{"compound": "low-density a-InGaZnO₄ (ρ = 4.75 g/cm³)", "system": "Ga atom (bonded to 4 O; 2.84 Å from the defect) at interstitial H (charge -1; as H on metal; nearest metals In at 1.7 Å, Ga at 2.8 Å, Ga at 3.5 Å and Zn at 3.7 Å)", "method": "r²SCAN", "remark": "not checked against measurements; a learned potential made the glass; usually not the lowest form at this charge; without the cell's charged background, about 0.2 eV higher per unit of positive charge; with the core hole its sign may differ", "initial-state Ga 1s binding-energy shift (relative to its element's mean in the defect-free film) [eV]": -0.16, "initial-state Ga 1s binding-energy shift (relative to the same atom without the defect) [eV]": -0.30}